DFT-PBEsol gives PbCd₄SeTe₄ in I4/mmm, tetragonal an E_form of -0.31 eV atom⁻¹.

PBE0 predicts that InB4NAs4 in R3m (-1.2% biaxial strain in the (10-10) plane) has a theoretical band gap of 1.73 eV.

r2SCAN+D3(BJ) gives Hf₃S₃Se₂Te in P3m1, trigonal (+2.25% biaxial strain in the (0001) plane) a volume per atom of 25.5 Å³/atom.

In the lab, MnTiO3 (R-3) shows a formation enthalpy of -2.81 eV/atom (298 K). vdW-DF-cx gives manganese metatitanate-I (remark: doubtful: it includes the strain energy of another functional's geometry) an E_form of -2.55 eV atom⁻¹.